Computed values

an isolated pair of neutral Xe and Hf atoms, lowest electronic state found, head-on collision, by centre-of-mass energy
functional: scalar-relativistic MP2
remark: not checked against measurements; lacks spin-orbit coupling, which matters here
r_min(E = 1 eV): 2.593 Å
r_min(E = 3 eV): 2.280 Å
r_min(E = 10 eV): 1.935 Å
r_min(E = 30 eV): 1.621 Å
r_min(E = 100 eV): 1.289 Å

two-atom system of uncharged Cu and Pd in free space, lowest electronic state found, head-on collision, by centre-of-mass energy
functional: scalar-relativistic Hartree-Fock
remark: not checked against measurements
r_min(E = 1 eV): 1.972 Å
r_min(E = 3 eV): 1.805 Å
r_min(E = 10 eV): 1.575 Å
r_min(E = 30 eV): 1.340 Å
r_min(E = 100 eV): 1.068 Å
r_min(E = 300 eV): 0.831 Å

two-atom system of uncharged Na and Os in free space, lowest electronic state found, head-on collision, by centre-of-mass energy
functional: scalar-relativistic LDA
remark: not checked against measurements; lacks spin-orbit coupling, which matters here
r_min(E = 1 eV): 1.876 Å
r_min(E = 3 eV): 1.739 Å
r_min(E = 10 eV): 1.490 Å
r_min(E = 30 eV): 1.250 Å
r_min(E = 100 eV): 0.986 Å

isolated neutral Se–Se atom pair, lowest electronic state found, head-on collision, by centre-of-mass energy
functional: scalar-relativistic LDA
remark: not checked against measurements
r_min(E = 1 eV): 1.673 Å
r_min(E = 3 eV): 1.623 Å
r_min(E = 10 eV): 1.501 Å
r_min(E = 30 eV): 1.319 Å
r_min(E = 100 eV): 1.059 Å
r_min(E = 300 eV): 0.821 Å

two-atom system of uncharged Ga and Ru in free space, lowest electronic state found, head-on collision, by centre-of-mass energy
functional: scalar-relativistic r2SCAN
remark: not checked against measurements
r_min(E = 1 eV): 1.784 Å
r_min(E = 3 eV): 1.701 Å
r_min(E = 10 eV): 1.542 Å
r_min(E = 30 eV): 1.337 Å
r_min(E = 100 eV): 1.077 Å
r_min(E = 300 eV): 0.840 Å

two-atom system of uncharged N and Pt in free space, lowest electronic state found, head-on collision, by centre-of-mass energy
functional: scalar-relativistic r2SCAN
remark: not checked against measurements
r_min(E = 300 eV): 0.671 Å
r_min(E = 1000 eV): 0.4704 Å
r_min(E = 3000 eV): 0.3165 Å

two-atom system of uncharged Na and Sc in free space, lowest electronic state found, head-on collision, by centre-of-mass energy
functional: scalar-relativistic LDA
remark: not checked against measurements
r_min(E = 1000 eV): 0.4075 Å
r_min(E = 3000 eV): 0.2499 Å

two-atom system of uncharged P and Zr in free space, lowest electronic state found, head-on collision, by centre-of-mass energy
functional: scalar-relativistic MP2
remark: not checked against measurements
r_min(E = 1000 eV): 0.525 Å
r_min(E = 3000 eV): 0.3518 Å

two-atom system of uncharged Sb and Hf in free space, lowest electronic state found, head-on collision, by centre-of-mass energy
functional: scalar-relativistic r2SCAN
remark: not checked against measurements
r_min(E = 300 eV): 0.985 Å
r_min(E = 1000 eV): 0.737 Å
r_min(E = 3000 eV): 0.543 Å

an isolated pair of neutral Ag and Os atoms, lowest electronic state found, head-on collision, by centre-of-mass energy
functional: scalar-relativistic ωB97M-V
remark: not checked against measurements; lacks spin-orbit coupling, which matters here
r_min(E = 1 eV): 2.089 Å
r_min(E = 3 eV): 1.962 Å
r_min(E = 10 eV): 1.739 Å
r_min(E = 30 eV): 1.484 Å
r_min(E = 100 eV): 1.207 Å

two-atom system of uncharged Ca and La in free space, lowest electronic state found, head-on collision, by centre-of-mass energy
functional: scalar-relativistic LDA
remark: not checked against measurements
r_min(E = 1000 eV): 0.605 Å
r_min(E = 3000 eV): 0.4217 Å

two-atom system of uncharged Ga and Ba in free space, lowest electronic state found, head-on collision, by centre-of-mass energy
functional: scalar-relativistic Hartree-Fock
remark: not checked against measurements
r_min(E = 1000 eV): 0.661 Å
r_min(E = 3000 eV): 0.4678 Å

two-atom system of uncharged Cu and Nb in free space, lowest electronic state found, head-on collision, by centre-of-mass energy
functional: scalar-relativistic r2SCAN
remark: not checked against measurements
r_min(E = 1 eV): 1.816 Å
r_min(E = 3 eV): 1.702 Å
r_min(E = 10 eV): 1.500 Å
r_min(E = 30 eV): 1.281 Å
r_min(E = 100 eV): 1.030 Å
r_min(E = 300 eV): 0.809 Å

two-atom system of uncharged Cr and Fe in free space, lowest electronic state found, head-on collision, by centre-of-mass energy
functional: scalar-relativistic MP2
remark: not checked against measurements
r_min(E = 1 eV): 1.950 Å
r_min(E = 100 eV): 0.878 Å
r_min(E = 300 eV): 0.691 Å
r_min(E = 1000 eV): 0.510 Å
r_min(E = 3000 eV): 0.350 Å

two-atom system of uncharged Ge and Re in free space, lowest electronic state found, head-on collision, by centre-of-mass energy
functional: scalar-relativistic ωB97M-V
remark: not checked against measurements
r_min(E = 300 eV): 0.893 Å
r_min(E = 1000 eV): 0.666 Å
r_min(E = 3000 eV): 0.492 Å

two-atom system of uncharged N and Bi in free space, lowest electronic state found, head-on collision, by centre-of-mass energy
functional: scalar-relativistic Hartree-Fock
remark: not checked against measurements
r_min(E = 1000 eV): 0.4926 Å
r_min(E = 3000 eV): 0.3276 Å

an isolated pair of neutral Be and Sn atoms, lowest electronic state found, head-on collision, by centre-of-mass energy
functional: scalar-relativistic LDA
remark: not checked against measurements
r_min(E = 1 eV): 1.710 Å
r_min(E = 3 eV): 1.593 Å
r_min(E = 10 eV): 1.361 Å
r_min(E = 30 eV): 1.080 Å
r_min(E = 100 eV): 0.799 Å
r_min(E = 300 eV): 0.580 Å

two-atom system of uncharged K and Zr in free space, lowest electronic state found, head-on collision, by centre-of-mass energy
functional: scalar-relativistic Hartree-Fock
remark: not checked against measurements
r_min(E = 1000 eV): 0.558 Å
r_min(E = 3000 eV): 0.3822 Å

two-atom system of uncharged Cl and Rh in free space, lowest electronic state found, head-on collision, by centre-of-mass energy
functional: scalar-relativistic LDA
remark: not checked against measurements
r_min(E = 1 eV): 1.594 Å
r_min(E = 3 eV): 1.540 Å
r_min(E = 10 eV): 1.414 Å
r_min(E = 30 eV): 1.235 Å
r_min(E = 100 eV): 1.002 Å
r_min(E = 300 eV): 0.790 Å

two-atom system of uncharged Cu and Br in free space, lowest electronic state found, head-on collision, by centre-of-mass energy
functional: scalar-relativistic Hartree-Fock
remark: not checked against measurements
r_min(E = 1000 eV): 0.581 Å
r_min(E = 3000 eV): 0.4042 Å

isolated neutral Al–Al atom pair, lowest electronic state found, head-on collision, by centre-of-mass energy
functional: scalar-relativistic r2SCAN
remark: not checked against measurements
r_min(E = 1000 eV): 0.3669 Å
r_min(E = 3000 eV): 0.2256 Å

two-atom system of uncharged Be and Br in free space, lowest electronic state found, head-on collision, by centre-of-mass energy
functional: scalar-relativistic MP2
remark: not checked against measurements
r_min(E = 1 eV): 1.432 Å
r_min(E = 3 eV): 1.368 Å
r_min(E = 10 eV): 1.224 Å
r_min(E = 30 eV): 1.020 Å
r_min(E = 100 eV): 0.738 Å
r_min(E = 300 eV): 0.519 Å

an isolated pair of neutral Nb and Ru atoms, lowest electronic state found, head-on collision, by centre-of-mass energy
functional: scalar-relativistic ωB97M-V
remark: not checked against measurements
r_min(E = 1000 eV): 0.675 Å
r_min(E = 3000 eV): 0.4781 Å

two-atom system of uncharged Cr and Ir in free space, lowest electronic state found, head-on collision, by centre-of-mass energy
functional: scalar-relativistic r2SCAN
remark: not checked against measurements
r_min(E = 300 eV): 0.850 Å
r_min(E = 1000 eV): 0.640 Å
r_min(E = 3000 eV): 0.4609 Å

an isolated pair of neutral Be and Nb atoms, lowest electronic state found, head-on collision, by centre-of-mass energy
functional: scalar-relativistic LDA
remark: not checked against measurements
r_min(E = 1 eV): 1.626 Å
r_min(E = 3 eV): 1.472 Å
r_min(E = 10 eV): 1.227 Å
r_min(E = 30 eV): 1.004 Å
r_min(E = 100 eV): 0.760 Å
r_min(E = 300 eV): 0.542 Å

an isolated pair of neutral Ag and Au atoms, lowest electronic state found, head-on collision, by centre-of-mass energy
functional: scalar-relativistic ωB97M-V
remark: not checked against measurements
r_min(E = 1000 eV): 0.749 Å
r_min(E = 3000 eV): 0.551 Å

two-atom system of uncharged Cl and Ag in free space, lowest electronic state found, head-on collision, by centre-of-mass energy
functional: scalar-relativistic PBE0
remark: not checked against measurements
r_min(E = 1000 eV): 0.566 Å
r_min(E = 3000 eV): 0.386 Å

two-atom system of uncharged Mg and Rh in free space, lowest electronic state found, head-on collision, by centre-of-mass energy
functional: scalar-relativistic MP2
remark: not checked against measurements
r_min(E = 1000 eV): 0.507 Å
r_min(E = 3000 eV): 0.3375 Å

two-atom system of uncharged Sr and Sb in free space, lowest electronic state found, head-on collision, by centre-of-mass energy
functional: scalar-relativistic MP2
remark: not checked against measurements
r_min(E = 1 eV): 2.410 Å
r_min(E = 3 eV): 2.178 Å
r_min(E = 10 eV): 1.872 Å
r_min(E = 30 eV): 1.563 Å
r_min(E = 100 eV): 1.233 Å
r_min(E = 300 eV): 0.949 Å

an isolated pair of neutral N and Se atoms, lowest electronic state found, head-on collision, by centre-of-mass energy
functional: scalar-relativistic CCSD(T)
remark: not checked against measurements
r_min(E = 1 eV): 1.319 Å
r_min(E = 3 eV): 1.273 Å
r_min(E = 10 eV): 1.170 Å
r_min(E = 30 eV): 1.023 Å
r_min(E = 100 eV): 0.813 Å
r_min(E = 1000 eV): 0.3935 Å

two-atom system of uncharged Na and As in free space, lowest electronic state found, head-on collision, by centre-of-mass energy
functional: scalar-relativistic MP2
remark: not checked against measurements
r_min(E = 1000 eV): 0.4485 Å
r_min(E = 3000 eV): 0.2958 Å

two-atom system of uncharged Sr and Os in free space, lowest electronic state found, head-on collision, by centre-of-mass energy
functional: scalar-relativistic ωB97M-V
remark: not checked against measurements; lacks spin-orbit coupling, which matters here
r_min(E = 1 eV): 2.005 Å
r_min(E = 3 eV): 1.859 Å
r_min(E = 10 eV): 1.639 Å
r_min(E = 30 eV): 1.425 Å
r_min(E = 100 eV): 1.173 Å